At the HISS level, H in an interstitial position complexed with Ta incorporated on the Hf sublattice in m-HfO$_2$ (spin magnetic moments of 1 and 0 μB in charge states +1 and 0, respectively, metastable in charge state +1) (remark: one charge is never the lowest (negative U); this method missed its lab check) shows a (+/0) donor level above the valence band of 3.68 eV and a (+/0) donor level below the conduction band of 2.90 eV.
According to r2SCAN+rVV10, an adatom of Sn on free-standing monolayer 1T-PtSe2 (remark: such values missed their lab check) has a (2+/+) double donor level above the valence band of -0.14 eV, a (2+/+) double donor level below the conduction band of 1.71 eV, an ε(+2/+1) vs. vacuum of -6.09 eV, a (+/0) donor level above the valence band of 0.46 eV, a (+/0) donor level below the conduction band of 1.11 eV and an ε(+1/0) vs. vacuum of -5.49 eV.
At the DD-RSH-CAM level, Na on Sb's site in stibnite Sb2S3 (Pnma) (on the 4c site with 6 S neighbours at a mean 2.84 Å) (remark: a lower state may be missing) shows a (0/2-) transition level above the valence band of 0.58 eV and a (0/2-) transition level below the conduction band of 1.23 eV.
According to G0W0@r2SCAN + r2SCAN relaxation energies, Rh on C's site in Si2CN4 (Aea2) (remark: less sure for a partly filled d or f shell; the host's gap may be too narrow; not converged with the cell's size; not checked against measurements) has a (+/0) donor level above the valence band of 2.25 eV.